Calculated properties

1. O1 Sb2 Sr4 in #107: SevenNet-0+D3(BJ) (machine-learned potential) (remark: doubtful) Voigt–Reuss–Hill shear modulus 19.78 GPa, E_VRH 51.82 GPa, C11 86.20 GPa, C12 28.80 GPa, C13 27.14 GPa, C33 71.76 GPa
2. Ag2 Hg1 Sb1 Te4 in #121: HSE06 DOS within ~0.2 eV of EF 0.362 states/eV per atom
3. TaN in P-62m, at 2 GPa: r2SCAN change in cell volume -0.603 %
4. MgCdZnS3 in P3m1: MACE-MPA-0 (machine-learned potential) (remark: without LO-TO splitting) top zone-centre optical mode 348 cm^-1
5. Zn2SeSF2 in P1: r2SCAN calculated density 3.813 g cm⁻³, nearest-neighbor distance averaged over all atoms 2.037 Å, average distance between Se and its 3 nearest neighbours 2.371 Å, average distance between S and its 3 nearest neighbours 2.291 Å
6. K2LiSb in F-43m: vdW-DF-cx E_f -0.50 eV per atom
7. PCl3 in P-1: rVV10 average volume per atom 27.4 A^3/atom
8. ordered KSe₀.₂₅S₀.₇₅ in #156: PBEsol hole effective mass (harmonic mean over directions) 0.985 m_0, Voigt–Reuss–Hill shear modulus 10.25 GPa, E_VRH 25.71 GPa, highest Gamma-point phonon wavenumber of the calculated cell 451.5 cm^-1, ΔE_mix vs. P63/mmc KS and P63/mmc KSe 5.248 meV per atom, ν (Hill average) 0.254
9. Hf2 O7 Ra2 Sr1 in #139: HLE16 electron band mass 0.65 m_0
10. cadmium germanium phosphide chalcopyrite, -1% uniaxial strain parallel to [001]: PBEsol (remark: without LO-TO splitting) top zone-centre optical mode 380 cm^-1
11. As2 Cu1 Ga3 Te2 in #115: PBEsol softest optical mode frequency at q = 0 (negative if unstable) 47.76 cm^-1, lattice thermal conductivity at room temperature, averaged over x, y and z 13.26 W/m·K, phonon thermal conductivity perpendicular to the c-axis at room temperature 14.68 W/m·K, c-axis lattice thermal conductivity at room temperature 10.41 W/m·K, average κL at room temperature (isotopically pure) 13.58 W/m·K
12. Ag2 In1 La1 O4 in #164: PBEsol (remark: without LO-TO splitting) top zone-centre optical mode 628 cm^-1
13. Cr3Si-type Nb₃Pt: PBEsol DOS within ~0.2 eV of EF 1.264 states/eV per atom, Voigt–Reuss–Hill shear modulus 89.17 GPa, E_VRH 236.3 GPa, C11 410.1 GPa, C12 132.1 GPa, C44 65.73 GPa
14. Al1 Mo1 Ni1 W1 in #216, at the lattice parameters of TaMoNiAl: SOGGA11 DOS within ~0.2 eV of EF 0.840 states/eV per atom, average vF 3.020 10⁵ m/s, largest single-site spin moment (m_max) 0.000 μ_B
15. Ag5 Bi1 F8 in #12: PBEsol average volume per atom 16.1 A^3/atom
16. L12 Pt₃Ag in #221, +0.8% uniaxial strain parallel to [001]: HSE06 (remark: doubtful) DOS within ~0.2 eV of EF 0.642 states/eV per atom
17. Mg2SeTe in P4/mmm: MS2 (remark: doubtful) hole effective mass (harmonic mean over directions) 0.378 m_0
18. MgZnInSn in P3m1: r²SCAN+SOC average volume per atom 24.0 A^3/atom
19. ZnO in R3m: r2SCAN calculated direct band gap 1.197 eV; vs expt.: ZnO (P63mc): band gap = 3.2 eV (bulk)
20. Al1 As1 Ga3 Sb3 in #25: r2SCAN softest optical mode frequency at q = 0 (negative if unstable) 57.15 cm^-1
21. Ca1 Cs1 H6 Ir1 in #216: r²SCAN+SOC electron band mass 0.99 m_0
22. Al1 B1 Cu2 Se4 in #82: SevenNet-l3i5+D3(BJ) (machine-learned potential) softest optical mode frequency at q = 0 (negative if unstable) 50.58 cm^-1
23. Hf1 S4 Se6 Sn4 in #156, at the lattice parameters of Sn₄GeS₄Se₆: rVV10 softest optical mode frequency at q = 0 (negative if unstable) 14.44 cm^-1
24. C1 N2 Ti1 V2 in #156, at the lattice parameters of TiW₂CN₂: PBEsol (remark: without LO-TO splitting) top zone-centre optical mode 567 cm^-1